According to PET-MAD-S 1.6+D3(BJ) (machine-learned potential), trigonal ordered Mg0.125Cd0.5Hg0.375Te (P3m1) has an elastic modulus C44 of 10.71 GPa, a Poisson's ratio from the Hill-averaged bulk and shear moduli of 0.353, a polycrystalline longitudinal sound velocity of 3.029 km/s, a transverse sound velocity v_t of the polycrystalline aggregate of 1.444 km/s and a Debye temperature Θ_D from the average sound velocity of 148.5 K. According to SevenNet-l3i5 (machine-learned potential), MgLaIr2Ge2 (P-3m1) has an elastic modulus C44 of 42.38 GPa, a Poisson's ratio from the Hill-averaged bulk and shear moduli of 0.329, a polycrystalline longitudinal sound velocity of 3.912 km/s, a transverse sound velocity v_t of the polycrystalline aggregate of 1.976 km/s and a Debye temperature Θ_D from the average sound velocity of 248.6 K. At the DFT (r2SCAN) level, cubic Mg3Ga (Pm-3m) shows an elastic modulus C44 of 29.97 GPa, a Poisson's ratio from the Hill-averaged bulk and shear moduli of 0.269, a polycrystalline longitudinal sound velocity of 5.296 km/s, a transverse sound velocity v_t of the polycrystalline aggregate of 2.978 km/s and a Debye temperature Θ_D from the average sound velocity of 363.8 K. At the PET-OMat-S+D3(BJ) (machine-learned potential) level, tetragonal ordered Mg0.5Cd0.25Zn0.25S (P-4m2) shows an elastic modulus C44 of 28.11 GPa, a Poisson's ratio from the Hill-averaged bulk and shear moduli of 0.356, a polycrystalline longitudinal sound velocity of 5.186 km/s, a transverse sound velocity v_t of the polycrystalline aggregate of 2.449 km/s and a Debye temperature Θ_D from the average sound velocity of 291.9 K. According to PET-MAD-S 1.6 (machine-learned potential), rhombohedral In6GaP7 (R3m) has an elastic modulus C44 of 27.56 GPa, a Poisson's ratio from the Hill-averaged bulk and shear moduli of 0.293, a calculated Vickers hardness (empirical relation) of 4.766 GPa, a polycrystalline longitudinal sound velocity of 4.824 km/s, a transverse sound velocity v_t of the polycrystalline aggregate of 2.608 km/s and a Debye temperature Θ_D from the average sound velocity of 296.6 K. According to PET-MAD-S 1.6 (machine-learned potential), tetragonal RbLi2F3 (I4/mmm) has an elastic modulus C44 of 20.96 GPa and a Poisson's ratio from the Hill-averaged bulk and shear moduli of 0.317. At the MACE-MPA-0 (machine-learned potential) level, hexagonal YNi3Mn2 (P6/mmm) shows an elastic modulus C44 of 64.06 GPa, a Poisson's ratio from the Hill-averaged bulk and shear moduli of 0.260, a polycrystalline longitudinal sound velocity of 5.624 km/s, a transverse sound velocity v_t of the polycrystalline aggregate of 3.202 km/s and a Debye temperature Θ_D from the average sound velocity of 431.2 K. According to SevenNet-l3i5 (machine-learned potential), rhombohedral GaAlB3N5 (R3m) has an elastic modulus C44 of 113.5 GPa, a Poisson's ratio from the Hill-averaged bulk and shear moduli of 0.299, a calculated Vickers hardness (empirical relation) of 18.70 GPa, a polycrystalline longitudinal sound velocity of 10.18 km/s, a transverse sound velocity v_t of the polycrystalline aggregate of 5.453 km/s and a Debye temperature Θ_D from the average sound velocity of 908.8 K. According to SevenNet-l3i5 (machine-learned potential), rhombohedral BaPtAuIn (R3m) has an elastic modulus C44 of 12.80 GPa, a Poisson's ratio from the Hill-averaged bulk and shear moduli of 0.356, a polycrystalline longitudinal sound velocity of 2.802 km/s, a transverse sound velocity v_t of the polycrystalline aggregate of 1.326 km/s and a Debye temperature Θ_D from the average sound velocity of 146.9 K. According to PET-OMat-S (machine-learned potential), tetragonal SrIrCoSi2 (I-4m2) has an elastic modulus C44 of 80.46 GPa, a Poisson's ratio from the Hill-averaged bulk and shear moduli of 0.190, a polycrystalline longitudinal sound velocity of 4.856 km/s, a transverse sound velocity v_t of the polycrystalline aggregate of 3.003 km/s and a Debye temperature Θ_D from the average sound velocity of 380.5 K. At the MACE-MPA-0 (machine-learned potential) level, tetragonal Sc3TiCu4 (P4/mmm) shows an elastic modulus C44 of 49.85 GPa, a Poisson's ratio from the Hill-averaged bulk and shear moduli of 0.287, a polycrystalline longitudinal sound velocity of 5.097 km/s, a transverse sound velocity v_t of the polycrystalline aggregate of 2.786 km/s and a Debye temperature Θ_D from the average sound velocity of 361.9 K. At the PET-MAD-S 1.6 (machine-learned potential) level, tetragonal Li3InAl2S6 (I-4) shows an elastic modulus C44 of 33.09 GPa, a Poisson's ratio from the Hill-averaged bulk and shear moduli of 0.289, a polycrystalline longitudinal sound velocity of 5.406 km/s, a transverse sound velocity v_t of the polycrystalline aggregate of 2.943 km/s and a Debye temperature Θ_D from the average sound velocity of 355.2 K. At the PET-OMat-S (machine-learned potential) level, Ti3Te2Se (R32) shows an elastic modulus C44 of 87.54 GPa, a Poisson's ratio from the Hill-averaged bulk and shear moduli of 0.227, a polycrystalline longitudinal sound velocity of 5.261 km/s, a transverse sound velocity v_t of the polycrystalline aggregate of 3.127 km/s and a Debye temperature Θ_D from the average sound velocity of 379.2 K. According to SevenNet-l3i5 (machine-learned potential), Cs5AuO2Se (P4/mmm) has an elastic modulus C44 of 3.00 GPa, a Poisson's ratio from the Hill-averaged bulk and shear moduli of 0.364, a polycrystalline longitudinal sound velocity of 2.449 km/s, a transverse sound velocity v_t of the polycrystalline aggregate of 1.133 km/s and a Debye temperature Θ_D from the average sound velocity of 111.9 K. According to MACE-MPA-0 (machine-learned potential), trigonal Sn6STe5 (P-3m1) has an elastic modulus C44 of 32.37 GPa, a Poisson's ratio from the Hill-averaged bulk and shear moduli of 0.282, a polycrystalline longitudinal sound velocity of 3.314 km/s, a transverse sound velocity v_t of the polycrystalline aggregate of 1.825 km/s and a Debye temperature Θ_D from the average sound velocity of 192.1 K. At the EAM (force field) level, tetragonal AuAg4 (I4/m) shows an elastic modulus C44 of 50.66 GPa, a Poisson's ratio from the Hill-averaged bulk and shear moduli of 0.357, a polycrystalline longitudinal sound velocity of 3.472 km/s, a transverse sound velocity v_t of the polycrystalline aggregate of 1.636 km/s and a Debye temperature Θ_D from the average sound velocity of 213.7 K.